Computed values

When monoclinic C3H3IN2O3 [P21/m] is calculated with RS-DDH, the calculated E_g (direct) is 5.462 eV.

When monoclinic MoPt2S4Te2 [C2/m] is calculated with DFT (PBEsol) (remark: doubtful: it relaxed to a cell whose proportions differ from the given one's by over 8%), the volume per atom is 21.2 Å^3/atom.

We ran r2SCAN+D3(BJ) on CaAt2 [P-3m1] (+2% biaxial strain in the (0001) plane) and found that its reciprocal of the direction-averaged inverse hole effective mass is 0.547 m₀, its ΔE vs. the undeformed cell is 3.316 meV per atom and its avg. in-plane stress (+ = tension) is 0.610 GPa.

When tetragonal MgPbZn2Se4 [I-42m] is calculated with AM05, the volume per atom is 27.1 Å^3/atom.

When monoclinic Cs2TiF2I4 [C2/m] is calculated with HSE06 hybrid DFT, the calculated E_g (direct) is 1.973 eV and the median photon energy hν for optical transitions is 7.774 eV.

When NbCo4Pt [F-43m] is calculated with MACE-MPA-0 (machine-learned potential), the volume per atom is 12.6 Å^3/atom.

We ran r2SCAN meta-GGA on RuIrCu2Al2 [Fmm2] and found that its unit-cell edge length a is 4.654 angstrom, its lattice constant b is 9.162 angstrom, its lattice parameter c is 7.585 angstrom, its volumetric mass density is 9.741 g/cc and its mean nearest-neighbour distance is 2.416 angstrom.

We ran HSE06 hybrid DFT on Bi2YS4Cl [C2/m] and found that its calculated E_g (direct) is 2.827 eV.

When tetragonal NaHg2GaO4 [I-42m] is calculated with MACE-MPA-0 (machine-learned potential) (remark: without LO-TO splitting), the highest phonon wavenumber at q = 0 (without LO–TO splitting) is 551 1/cm.

We ran DFT (PBEsol) on NbCo2 [P63/mmc] (-0.5% uniaxial strain along [0001]) and found that its total magnetic moment per atom is 0.26 Bohr magnetons per atom.

We ran DFT-LDA on HfZrVS6 [Cm] (spins alternating (010) planes) and found that its density of states within about 0.4 eV of the Fermi energy is 0.483 states/eV per atom and its largest single-site spin moment (m_max) is 0.942 μB.

When FeGaI6 [Cm] (at 2 GPa) is calculated with HSE06+D3, the total magnetic moment per atom is 0.62 Bohr magnetons per atom.

We ran PBEsol+DMFT on orthorhombic WCoPt6 [Fmmm] (using the WCoNi6 cell parameters) and found that its maximum PM-phase persistent d-shell moment is 0.332 μB, its largest instantaneous d-shell magnetic moment is 1.408 μB and its m*/m_band is 1.193.

When trigonal Nb3TeI7 [P3m1] is calculated with rev-vdW-DF2, the electron effective mass m* is 0.79 m₀.

We ran MACE-MPA-0 (machine-learned potential) on cubic MoMn3S4 [P-43m] and found that its volume per atom is 20.3 Å^3/atom.

We ran PET-OMat-S (machine-learned potential) on tetragonal Ba2CdPb7 [P-4m2] and found that its formation energy per atom is -0.26 eV per atom.

When monoclinic RbKLiP [P21/m] is calculated with TPSSh, the calculated band gap E_g is 1.56 eV.

We ran DFT (PBEsol) on Hf2Zr2CrN5 [Immm] (spins ferromagnetic) and found that its speed of sound (longitudinal, polycrystalline) is 6.910 km s⁻¹, its polycrystalline transverse sound velocity is 3.982 km s⁻¹ and its Debye temperature from elastic constants is 590.1 K.

When rhombohedral graphite (C) [R-3m] (+2% uniaxial strain along [0001]) is calculated with DFT-LDA, the calculated band gap E_g is 0.00 eV. Experiment gives unstrained C (diamond, Fd-3m) a band gap of 5.4 eV (298 K).

When tetragonal PtNi2In [I-4m2] is calculated with rMS-RPBEl, the formation energy per atom is -0.18 eV per atom.

When orthorhombic ordered W0.75Mo0.25Se1.5Te0.5 [Pmm2] is calculated with DFT-LDA (remark: doubtful: it includes the strain energy of another functional's geometry), the formation energy per atom is -0.49 eV per atom.

We ran r2SCAN meta-GGA on tetragonal ordered Ba0.5Sr0.5TiO3 [P4/mmm] (using the BaSrZr2O6 cell parameters) (remark: doubtful) and found that its reciprocal of the direction-averaged inverse hole effective mass is 1.327 m₀.

When tetragonal La2FeO4 [I4/mmm] is calculated with DFT (PBEsol), the total magnetic moment per atom is 0.41 Bohr magnetons per atom.

When rhombohedral LiF2H [R-3m] is calculated with DFT (PBEsol), the volume per atom is 8.4 Å^3/atom.